RhAl (rhodium aluminide) [Pm3̄m], ruthenium atoms randomly occupying rhodium lattice sites, 6.1 defects per 100 lattice sites, i.e. 12% of the Rh sublattice | PBEsol | shortest distance from Ru to the nearest Ru: 3.00 Å | shortest distance from Ru to the nearest Rh: 2.97 Å | shortest distance from Ru to the nearest Al: 2.52 Å | shortest distance from Rh to the nearest Rh: 2.94 Å | shortest distance from Rh to the nearest Al: 2.54 Å | shortest distance from Al to the nearest Al: 2.87 Å
C [Fd-3m], Fe on C's site, net spin 0 μB at charge 0 and 1 μB at charge -1 | HISS (remark: such values missed their lab check) | emission width at 0 K (electron capture at charge 0): 0.27 eV | emission width at 0 K (hole capture at charge -1): 0.31 eV
dissociative attachment process e + CHF₂CF₂CH₂F → F⁻ + CHF₂CFCH₂F in the gas phase, parent molecule: 1,1,2,2,3-pentafluoropropane | B2GP-PLYP-D3(BJ)//ωB97X-D3(BJ) (remark: not checked against measurements) | thermochemical threshold energy at 0 K: 1.58 eV
α-cristobalite SiO₂(101) surface with 4.9 single silanols/nm², etch step (*O)2(*S)SiF + CH3F(g) → (*O)2SiF2 + *S(CH3) (CH3F breaking the Si-S back bond; S in place of one of the site's O neighbours), supercell cross-section 1.63 nm² | rev-vdW-DF2//r2SCAN+rVV10 (remark: r2SCAN+rVV10 missed its lab check on barriers) | activation barrier (from the adsorbed state): 1.66 eV | transition-state energy (relative to the separated reactants): 1.29 eV
gas-phase dissociative electron attachment e⁻ + 2-C4F6 → CF3CCCF2⁻ + F, parent molecule: hexafluoro-2-butyne | B2GP-PLYP-D3(BJ)//ωB97X-D3(BJ) (remark: not checked against measurements) | thermochemical threshold energy at 0 K: 2.70 eV
amorphous-phase HfO₂, θ(F) = 6.7 nm⁻², reaction Hf* + 4 F* + SiBr4(g) → Hf vacancy + HfF3Br(g) + SiFBr3(g) at a top Hf atom (originally bonded to 5 F and 1 O), 1.19 nm^2 surface supercell | HSE06-D3(BJ)//r2SCAN+rVV10 (remark: r2SCAN+rVV10 missed its lab check on which materials etch; one patch of a glass that a learned potential made; the surface is metastable, as it has a lower form) | overall reaction energy per atom removed: 3.68 eV
a-Ta₂O₅ (4.7 OH/nm²), reaction [C5H7O2]* + Ru(tmm)(CO)3 → [C5H7O2]Ru(tmm)(CO)2* + CO (Ru(tmm)(CO)3 = tricarbonyl(trimethylenemethane)ruthenium) at a full inhibitor layer of acetylacetone (enol) (bound by Hacac + OH* → C5H7O2* + H2O; 3.1 per nm²), less one molecule per cell,, 1.27 nm² slab cell, gas phase at 10 Pa | transition-state theory on rev-vdW-DF2//r2SCAN+rVV10 (remark: not checked against measurements; one patch of a glass that a learned potential made; the slab has a lower form; with estimated vibrations) | log10 of the net rate per site in s⁻¹, ignoring competing reactions (150 °C): -13.1 | log10 of the net rate per site in s⁻¹, ignoring competing reactions (250 °C): -10.5 | log10 of the net rate per site in s⁻¹, ignoring competing reactions (350 °C): -8.8
bare Mo(110) as against amorphous TiO₂ with 4.1 × 10¹⁴ OH/cm², initial uptake of MoO2Cl2 after the inhibitor pyridine (100 Pa; a full layer wherever it stays), precursor pressure at the surface 10 Pa | transition-state theory on optB88-vdW//r2SCAN+rVV10 (no better than guessing on published processes) (remark: r2SCAN+rVV10 missed its lab check on sticking probabilities; first steps on ideal surfaces, not a film's selectivity; one patch of a glass that a learned potential made; this approach missed its lab check on selectivity; uptake on Mo(110) is rough; uptake on TiO2 may be too high) | log10 of the uptake rate on Mo(110) over that on TiO2 (250 °C): -3.1 | log10 of the uptake rate on Mo(110) over that on TiO2 (400 °C): -3.5 | log10 of the uptake rate on Mo(110) over that on TiO2 (550 °C): -3.4
amorphous multicomponent oxide with In, Ga and Zn cations in a mole ratio of 2:1:1, In atom (bonded to 5 O; 2.59 Å from the defect) at interstitial H (charge -1; as a hydroxyl; nearest metals Ga at 2.4 Å, Zn at 2.5 Å, In at 2.6 Å, Zn at 2.7 Å and Ga at 3.1 Å) | LAK on r2SCAN geometries (remark: such values missed their lab check, which had only other elements; a learned potential made the glass; metals trap two of the electrons, and in HSE06 such forms are almost never as stable as charge +1; includes a lasting rearrangement of the glass) | quadrupole coupling C_Q of ¹¹⁵In: -214 MHz
amorphous InGaZnO₄ (a-InGaZnO₄), O atom (bonded to 2 Ga and 1 Zn; 3.04 Å from the defect) at interstitial H (charge -1; as H on metal; nearest metals Zn at 1.8 Å, In at 2.0 Å, Ga at 2.8 Å, Ga at 3.1 Å and In at 3.2 Å) | r2SCAN (remark: not checked against measurements; a learned potential made the glass; usually not the lowest form at this charge; without the cell's charged background, about 0.2 eV higher per unit of positive charge; with the core hole its sign may differ) | initial-state O 1s binding-energy shift (relative to its element's mean in the defect-free film): -0.28 eV | initial-state O 1s binding-energy shift (relative to the same atom without the defect): 0.15 eV
amorphous In-Ga-Zn oxide (In:Ga:Zn = 3:1:2), O atom (neighbours Ga at 1.87 Å (which has 4 O), In at 2.17 Å (5 O), In at 2.17 Å (5 O); 2.91 Å from the defect) at an O vacancy (charge +2; the missing O was bonded to 1 In, 1 Ga and 2 Zn; nearest metals Zn at 2.3 Å, In at 2.7 Å, Zn at 2.7 Å, Ga at 2.9 Å and Ga at 3.3 Å), 1 eV broadening, energy scale calibrated to ZnO's measured peak | r2SCAN with a full core hole (remark: such values missed their lab check; a learned potential made the glass) | onset of the O K-edge absorption (where the cross-section reaches 0.25 Mb): 531.65 eV | centroid of the O K-edge absorption (over 528 to 548 eV): 538.25 eV | peak energy of the O K-edge absorption (1st of 2 peaks): 534.1 eV | peak energy of the O K-edge absorption (2nd of 2 peaks): 537.8 eV
clean Si(001)-2×1, reaction SiH3CH3(g) → SiH2CH3* + H* (dissociative adsorption; SiH2CH3 goes to the C atom and H to the Si atom) at the two atoms of one dimer (bare Si and bare C), 2.36 nm² cell | HSE06-D3(BJ)//r2SCAN+rVV10 (remark: r2SCAN+rVV10 missed its lab check on barriers) | activation barrier (from the adsorbed state): 0.05 eV | transition-state energy (relative to the separated reactants): -0.51 eV | reverse barrier: 2.01 eV | overall barrier (largest rise from any state to a later one): 0.05 eV
(110) 180° DW in the tetragonal phase of PbTiO₃, ε_xx = ε_yy = -2%, polar axis along z | LDA on r2SCAN+rVV10 geometries (remark: not checked against measurements; may not be converged with the cell's length) | barrier for the whole wall to move one step: 356.0 mJ/m²
reaction Ti(CH3)Cl3* → Ti(CH2)Cl3* + H* on γ-TiAl(110) | non-spin-polarized r2SCAN+rVV10//rev-vdW-DF2 in VASP (remark: the same calculation in rev-vdW-DF2 missed its lab check; these minima needn't be the lowest) | forward barrier from the local minimum just before the transition state: 1.458 eV | reverse barrier from the local minimum just after the transition state: 0.827 eV
GeSi3 [P-4m2], interstitial N, an ordered alloy | DD-RSH-CAM (remark: a lower state may be missing; a charge may not be stable; this method missed its lab check) | transition level above valence band (+1/0): 0.09 eV | transition level below conduction band (+1/0): 0.81 eV | transition level above valence band (0/-1): 0.79 eV | transition level below conduction band (0/-1): 0.10 eV
Σ7 (21-30)[0001] symmetric tilt grain boundary in hcp Ru | r2SCAN (remark: not checked against measurements) | work of separation: 5.22 J/m²